compound, symmetry, system, method, lattice thermal conductivity along the a axis within a single 100 nm grain [W/m·K], phonon thermal conductivity in the b direction inside one 100 nm grain [W/m·K], κL ∥ c (within one 100 nm grain) [W/m·K]
LaBi2O4I, P4/mmm, at 300 K, r2SCAN, 5.3, 5.3, 0.74
AlCrSnO6, "P4_2nm, No. 102", T/K = 600, r²SCAN+U, 4.0, 4.0, 3.8